{"compound": "initial intermediate in aqueous-phase Nb–O bond breaking by H3PO4 in the NbO(OH)2–ONbO(OH)2 cluster model of Nb2O5", "system": "3 further explicit waters, etchant at 1 mol/L, a path on which the metal first binds the new group; at this point: with the bond whole and a new group other than water on the metal", "method": "ωB97M-V/SMD//B3LYP-D4", "Nb-O Wiberg bond order (bond to the leaving group)": 0.82, "intrinsic atomic orbital charge on the central Nb [e]": 1.82, "intrinsic atomic orbital charge on the leaving O [e]": -0.80}
{"compound": "the second intermediate in the aqueous cleavage of the Nb-O bond of NbO(OH)2-ONbO(OH)2 (a cluster model of Nb2O5) by HF2⁻", "system": "3 further explicit waters, etchant at 1 mol/L, a path on which the metal first binds the new group; at this point: with the bond whole and a new group other than water on the metal", "method": "ωB97M-V/SMD//B3LYP-D4", "Nb-O Wiberg bond order (bond to the leaving group)": 0.79, "intrinsic atomic orbital charge on the central Nb [e]": 1.88, "intrinsic atomic orbital charge on the leaving O [e]": -0.80}